Crystal & Space group & Method & Result \\
\hline
indium zirconium selenide InZrSe2 & No. 164 & r²SCAN+rVV10 & states at the Fermi level per eV per atom of its element (In 5s) 0.060; states at the Fermi level per eV per atom of its element (In 5p) 0.37; states at the Fermi level per eV per atom of its element (Zr 4d) 0.82; states at the Fermi level per eV per atom of its element (Se 4p) 0.080 \\
barium palladium phosphide Ba2PdP & No. 11 & r²SCAN+rVV10 & states at the Fermi level per eV per atom of its element (Ba 5d) 0.75; states at the Fermi level per eV per atom of its element (Pd 4d) 0.19; states at the Fermi level per eV per atom of its element (P 3p) 0.36 \\